First-principles data

Calculations on MoWO₅ (I4mm) with r2SCAN yield a D(E) averaged from about 0.2 eV below to about 0.2 eV above EF of 0.389 states/eV per atom, a Hill-averaged shear modulus GH of 52.21 GPa, an E_Hill of 141.0 GPa, an elastic constant C11 of 319.2 GPa, an elastic constant C12 of 181.7 GPa and an elastic constant C13 of 109.4 GPa.
Calculations on SnSeTe (P3̄m1) ((0001) plane strained biaxially by +3%, remaining dimensions unchanged) with rVV10 yield a minimum optical phonon frequency ω_min at the Γ point (imaginary modes negative) of 21.83 cm^-1.
Calculations on In2AlGa3P4Sb2 (Cm) with LDA yield a calculated band gap Eg of 0.0 eV.
With PET-OMAD-S (machine-learned potential), we obtain for PdAu₂In (P4/mmm) a minimum optical phonon frequency ω_min at the Γ point (imaginary modes negative) of 73.65 cm^-1.